Computed values

At the r²SCAN level, ZnGa2Al2 (space group Ibam) shows a calculated bandgap of 0.0 eV.